DFT results

Formula; System; Theory; Mean Born effective charge of Hf [e]; Mean Born effective charge of O [e]
HfO2 in the polar orthorhombic phase (space group Pca2_1, No. 29) with uncompensated V_O on 3.12% of O sites; stress-free, Hf32O62 cell; r2SCAN+rVV10; 5.13; -2.65